DFT results

GGA-PBEsol run on PbHgZnSe3 (P3m1) finished: me* = 0.12 m_e
GGA-PBEsol run on orthorhombic TlBiCa₂S₅ (Cmc2₁), at 6 GPa finished: me* = 0.14 m_e
GGA-PBEsol run on tetragonal YbFCl (P4/nmm), at 6 GPa (remark: doubtful: two programs disagree under PBEsol) finished: me* = 0.45 m_e
SCAN run on monoclinic TiMgS₃ (C2/c) (remark: doubtful) finished: me* = 2.05 m_e
GGA-PBEsol run on hexagonal GaInS₃ (P6₁), -3% uniaxial strain along [0001] finished: me* = 0.21 m_e
AM05 run on rhombohedral B₅AlN₄P₂ (R3), +1% biaxial strain in the (0001) plane, other dimensions held finished: me* = 0.76 m_e
HSE run on tetragonal Zn₂HgSnS₄ (I4̄2m), -3% biaxial strain in the (001) plane, other dimensions held finished: me* = 0.49 m_e
GGA-PBEsol run on CsNa4Cl5 (Immm) finished: me* = 0.41 m_e
HSE06+D3 run on tetragonal carbon dioxide (P4₂/mnm) finished: me* = 0.71 m_e
r²SCAN run on monoclinic TaSrH₇ (P2₁/m), at 3 GPa (remark: doubtful: two programs disagree under PBEsol) finished: me* = 1.98 m_e
BLYP+D3 run on C12H8O4S4 (C2221), +2.4% biaxial strain in the (001) plane, other dimensions held finished: me* = 2.08 m_e
BEEF-vdW run on tetragonal ZnAg₂SiO₄ (I4̄) finished: me* = 0.31 m_e
r²SCAN run on tetragonal Na₄TeO₅ (I4), +0.5% biaxial strain in the (110) plane finished: me* = 0.51 m_e
HSE run on BaSr3O4 (Pm-3m) finished: me* = 0.50 m_e
r²SCAN+rVV10 run on monoclinic CF₂OS (P2₁/c) finished: me* = 3.13 m_e
r²SCAN+D3(BJ) run on monoclinic C₈H₁₈N₂Te₄ (C2/m) finished: me* = 1.29 m_e